Calculations on monoclinic Sr5Ca3N4Se (space group Cm, No. 8) with PET-OMat-S (machine-learned potential) yield a θD from elastic constants of 254.4 K.